Calculated properties

splitting of surface-bound Nb(CH3)3Cl2 into adsorbed Nb(CH3)3Cl and one chlorine adatom on the silicon-terminated (10-12) face of NbSi2 precovered with 9.8 hydrogen atoms per square nanometer, A = 1.53 nm²
functional: rev-vdW-DF2
remark: the saddle has no imaginary mode on a rigid slab; the surface itself rearranges; the layer rearranges into a higher form than its reference, and a lower one may exist
TS Nb···Cl distance (bond cleavage): 3.71 Å
q_Bader(ads) at the TS: -1.29 e
zero-point vibrational energy correction to the forward reaction barrier: -0.04 eV